First-principles data

When an extra N atom in amorphous Ta50Si20N30 (in one cell, at the most stable site, with nearby atoms Ta 2.08, Ta 2.09, Ta 2.12, Ta 2.14, Ta 2.15 Å away, without zero-point energy) is calculated with r²SCAN (remark: not checked against measurements; a learned potential made the glass), the incorporation energy per atom at the most stable site (N2 gas reference) is -1.55 eV.
We ran RPBE on rescaled r2SCAN geometries on one fluorine atom introduced into the amorphous Cu50Ta50 structure (mean over sampled cells, zero-point vibrations neglected) (remark: not checked against measurements; a learned potential made the glass) and found that its incorporation energy per atom at the most stable site (F2 gas reference) is -1.96 eV.
When one carbon atom introduced into the amorphous Ti42Si8N50 structure (in one cell, at the most stable site, with nearby atoms Si 1.92, Si 1.96, Ti 2.25, Ti 2.25, Ti 2.32, Ti 2.36 Å away, without zero-point energy) is calculated with r²SCAN (remark: not checked against measurements; a most stable site has a host atom moved to another place, and a lower one may have been missed; a learned potential made the glass), the solution energy per atom at the lowest-energy site, referenced to diamond is -0.36 eV.
When an extra B atom in amorphous Ti42Si8N50 (mean over cells, without zero-point energy) is calculated with PBEsol on rescaled r2SCAN geometries (remark: not checked against measurements; a most stable site has a host atom moved to another place, and a lower one may have been missed; the glass itself settled at a site, which makes this unsure; a cell of the glass isn't fully settled; a learned potential made the glass), the lowest-energy-site solution energy per atom vs. α-rhombohedral B is -1.04 eV.
We ran r²SCAN on one oxygen atom introduced into the amorphous Ni60Nb40 structure (single-cell result, most stable binding site, local environment Nb 2.07, 2.07, 2.10, 2.27, 2.45 Å, without zero-point energy) (remark: not checked against measurements; a learned potential made the glass) and found that its lowest site solution energy per atom referenced to gaseous O2 in its triplet state is -3.68 eV.
We ran PBEsol on rescaled r2SCAN geometries on one carbon atom introduced into the amorphous Ta4N5 structure (mean over sampled cells, zero-point vibrations neglected) (remark: not checked against measurements; a most stable site has a host atom moved to another place, and a lower one may have been missed; a cell of the glass isn't fully settled; a learned potential made the glass) and found that its solution energy per atom at the lowest-energy site, referenced to diamond is -0.48 eV.
We ran r²SCAN on an extra He atom in amorphous Ti42Si8N50 (in one cell, at the most stable site, with nearby atoms Ti 2.34, N 2.52, N 2.80 Å away, without zero-point energy) (remark: not checked against measurements; a cell of the glass isn't fully settled; a most stable site has a host atom moved to another place, and a lower one may have been missed; a learned potential made the glass) and found that its lowest solution energy per atom vs. He gas is 0.47 eV.
When one carbon atom introduced into the amorphous W36Si14N50 structure (in one cell, at the most stable site, with nearby atoms Si 1.82, W 2.19, W 2.20, W 2.31, W 2.45, W 2.71 Å away, without zero-point energy) is calculated with PBEsol on rescaled r2SCAN geometries (remark: not checked against measurements; the glass itself settled at a site, which makes this unsure; a cell of the glass isn't fully settled; a learned potential made the glass), the solution energy per atom at the lowest-energy site, referenced to diamond is 0.32 eV.
When one carbon atom introduced into the amorphous Al60Ti40 structure (in one cell, at the most stable site, with nearby atoms Al 2.04, Ti 2.06, Ti 2.06, Al 2.08, Ti 2.19, Ti 2.23 Å away, without zero-point energy) is calculated with r²SCAN (remark: not checked against measurements; a learned potential made the glass), the solution energy per atom at the lowest-energy site, referenced to diamond is -1.33 eV.
We ran PBEsol on rescaled r2SCAN geometries on one argon atom introduced into the amorphous MoN structure (in one cell, at the most stable site, with nearby atoms N 2.65, N 2.68, N 2.74, Mo 2.77, Mo 2.84, Mo 2.85, N 2.94, Mo 2.97, N 3.00, Mo 3.23, Mo 3.25, Mo 3.32, Mo 3.33, Mo 3.43, Mo 3.46 Å away, without zero-point energy) (remark: not checked against measurements; the glass itself settled at a site, which makes this unsure; a site's energy may be too low, if the glass itself settled; a most stable site has a host atom moved to another place, and a lower one may have been missed; a learned potential made the glass) and found that its lowest solution energy per atom vs. Ar gas is 3.57 eV.
When one oxygen atom introduced into the amorphous Pd80Si20 structure (in one cell, at the most stable site, with nearby atoms Si 1.65, Pd 2.22, Pd 2.23, Pd 2.33 Å away, without zero-point energy) is calculated with r²SCAN (remark: not checked against measurements; a learned potential made the glass), the lowest site solution energy per atom referenced to gaseous O2 in its triplet state is -0.82 eV.
When one chlorine atom introduced into the amorphous Al60Ti40 structure (mean over sampled cells, zero-point vibrations neglected) is calculated with r²SCAN (remark: not checked against measurements; a site's energy may be too low, if the glass itself settled; a most stable site has a host atom moved to another place, and a lower one may have been missed; the glass itself settled at a site, which makes this unsure; a learned potential made the glass), the incorporation energy per atom at the most stable site (Cl2 gas reference) is -0.72 eV.
We ran PBEsol on rescaled r2SCAN geometries on an extra Ar atom in amorphous Ta2N (in one cell, at the most stable site, with nearby atoms N 2.71, N 2.72, Ta 2.74, N 2.81, Ta 2.82, Ta 2.86, N 2.92, N 2.97, Ta 3.17, Ta 3.30, Ta 3.38, Ta 3.47 Å away, without zero-point energy) (remark: not checked against measurements; the glass itself settled at a site, which makes this unsure; a learned potential made the glass) and found that its lowest solution energy per atom vs. Ar gas is 3.58 eV.
When one nitrogen atom introduced into the amorphous Ta75Si25 structure (single cell, lowest-energy configuration, local environment Ta (2.11, 2.14, 2.15, 2.18, 2.22, 2.32 Å), no ZPE) is calculated with PBEsol on rescaled r2SCAN geometries (remark: not checked against measurements; a learned potential made the glass), the incorporation energy per atom at the most stable site (N2 gas reference) is -3.23 eV.
When one bromine atom introduced into the amorphous Ti37Al27C36 structure (mean over sampled cells, zero-point vibrations neglected) is calculated with RPBE on rescaled r2SCAN geometries (remark: not checked against measurements; a most stable site has a host atom moved to another place, and a lower one may have been missed; a site's energy may be too low, if the glass itself settled; the glass itself settled at a site, which makes this unsure; a learned potential made the glass), the incorporation energy per atom at the most stable site (Br2 gas reference) is 0.34 eV.
When one oxygen atom introduced into the amorphous Hf41Si11N48 structure (one simulation cell, energetically preferred site, three Hf atoms at 2.05, 2.05 and 2.18 Å, ZPE neglected) is calculated with PBEsol on rescaled r2SCAN geometries (remark: not checked against measurements; a most stable site has a host atom moved to another place, and a lower one may have been missed; a learned potential made the glass), the lowest site solution energy per atom referenced to gaseous O2 in its triplet state is -5.32 eV.
When one argon atom introduced into the amorphous Ti35Al15N50 structure (in one cell, at the most stable site, with nearby atoms N 2.80, Al 2.87, N 3.03, N 3.04, Al 3.06, N 3.09, Al 3.11, Ti 3.14, N 3.15, N 3.17, Ti 3.32, Ti 3.43, Ti 3.74, Ti 4.02 Å away, without zero-point energy) is calculated with r²SCAN (remark: not checked against measurements; a site's energy may be too low, if the glass itself settled; a cell of the glass isn't fully settled; a most stable site has a host atom moved to another place, and a lower one may have been missed; a learned potential made the glass), the lowest solution energy per atom vs. Ar gas is 1.36 eV.
We ran RPBE on rescaled r2SCAN geometries on one helium atom introduced into the amorphous TaN structure (in one cell, at the most stable site, with nearby atoms N 2.36, N 2.40, N 2.48, N 2.53, N 2.57, N 2.63, Ta 2.81, Ta 2.81, Ta 2.89, Ta 3.00, Ta 3.08, Ta 3.13, Ta 3.22, Ta 3.36, Ta 3.36, Ta 3.37 Å away, without zero-point energy) (remark: not checked against measurements; a learned potential made the glass) and found that its lowest solution energy per atom vs. He gas is 0.75 eV.
We ran RPBE on rescaled r2SCAN geometries on an extra N atom in amorphous Ti35Si22N43 (in one cell, at the most stable site, with nearby atoms Si 1.73, Ti 2.03, Ti 2.06, Ti 2.28, Ti 2.31 Å away, without zero-point energy) (remark: not checked against measurements; a learned potential made the glass) and found that its incorporation energy per atom at the most stable site (N2 gas reference) is -1.77 eV.
We ran r²SCAN on one oxygen atom introduced into the amorphous W2C structure (single cell, lowest-energy site, W neighbors at 2.08, 2.14, 2.14 and 2.15 Å, no ZPE) (remark: not checked against measurements; a learned potential made the glass) and found that its lowest site solution energy per atom referenced to gaseous O2 in its triplet state is -2.52 eV.
We ran r²SCAN on one oxygen atom introduced into the amorphous Ti60Ni40 structure (single cell, lowest-energy configuration, local environment Ti (2.05, 2.07, 2.08, 2.08, 2.20, 2.22 Å), no ZPE) (remark: not checked against measurements; a learned potential made the glass) and found that its lowest site solution energy per atom referenced to gaseous O2 in its triplet state is -5.84 eV.
We ran RPBE on rescaled r2SCAN geometries on one fluorine atom introduced into the amorphous W4N structure (one simulation cell, energetically preferred site, three W atoms at 2.11, 2.12 and 2.27 Å, ZPE neglected) (remark: not checked against measurements; a most stable site has a host atom moved to another place, and a lower one may have been missed; a learned potential made the glass) and found that its incorporation energy per atom at the most stable site (F2 gas reference) is -1.73 eV.
When one helium atom introduced into the amorphous Ti35Si22N43 structure (in one cell, at the most stable site, with nearby atoms N 2.62, N 2.73, Si 2.91, Ti 3.01, Ti 3.07, Ti 3.52, Ti 3.65 Å away, without zero-point energy) is calculated with r²SCAN (remark: not checked against measurements; a lowest site has an imaginary mode, so a lower one may exist; a learned potential made the glass), the lowest solution energy per atom vs. He gas is 0.16 eV.
When one carbon atom introduced into the amorphous Ta50C25N25 structure (mean over sampled cells, zero-point vibrations neglected) is calculated with RPBE on rescaled r2SCAN geometries (remark: not checked against measurements; a most stable site has a host atom moved to another place, and a lower one may have been missed; a learned potential made the glass), the solution energy per atom at the lowest-energy site, referenced to diamond is -0.28 eV.